DFT results

## Si (Fd-3m), ordered Ge-for-Si substitution (1 per 8 Si sites), charge-neutral Si<sub>7</sub>Ge cell with P-43m symmetry, sheared on the (111) plane in the [11-2] direction, remaining stresses relaxed to zero
r2SCAN results
strain along the plane normal under 1.4% shear: 0.0 %
strain along the plane normal under 3.5% shear: 0.0 %
strain along the plane normal under 7% shear: 0.1 %
strain along the plane normal under 10.5% shear: 0.1 %
strain along the plane normal under 14% shear: 0.2 %
strain along the plane normal under 17.5% shear: 0.2 %

## GaAs (F-43m), in biaxial tension in (110), equal strains in the plane, free along its normal
r2SCAN results
out-of-plane strain at 12% biaxial strain: -3.4 %
out-of-plane strain at 14% biaxial strain: -3.7 %
out-of-plane strain at 16% biaxial strain: -3.9 %
out-of-plane strain at 18% biaxial strain: -4.1 %
out-of-plane strain at 20% biaxial strain: -4.2 %